Simulation summary

compound  space group  system  theory  result
Al2NP  P3m1, trigonal  -  GGA-PBE  lattice constant a 3.487 Å; lattice constant c 5.791 Å; density 2.694 g/cm³; mean distance to the nearest neighbour 2.037 Å; shortest distance from P to its first shell of neighbours 2.259 Å; longest distance from P to its first shell of neighbours 2.372 Å
Al2SeS  -  sheet  GGA-PBEsol  mean distance to the nearest neighbour 2.364 Å; height between the outermost atoms 3.084 Å; lattice constant a 3.651 Å; lattice constant b 9.927 Å; mean distance from the Al site to its 4 nearest neighbours 2.439 Å